{"compound": "ScIn(PO₄)₂", "space_group": "I-4m2", "method": "HSE06", "theoretical least direct gap [eV]": 5.96, "theoretical band gap with spin-orbit coupling [eV]": 5.96, "density [g/cm³]": 4.50, "energy above competing phases [meV/atom]": 28}